SnZrTe3 [R3m]
functional: GGA-PBEsol
mean density of states in a window of roughly ±0.2 eV centred on EF: 0.247 states/eV per atom

ordered W0.25Mo0.75Te2 [Imm2], -2.4% biaxial strain in the (010) plane
functional: rVV10
longest W bond length in the first coordination shell: 2.754 Å
strain component in the direction normal to (010): 1.404 %

Pt3Zn3Sn2 [Pmm2], +2% biaxial strain in the (010) plane, other dimensions held
functional: PET-MAD-S 1.6 (machine-learned potential)
E_strain: 10.16 meV per atom
mean in-plane normal stress in the tension-positive convention: 4.458 GPa

YLuSe2F2 [R-3m], -1.6% biaxial strain in the (0001) plane
functional: HSE06@PBE
calculated lowest direct band-gap energy E_dir: 3.618 eV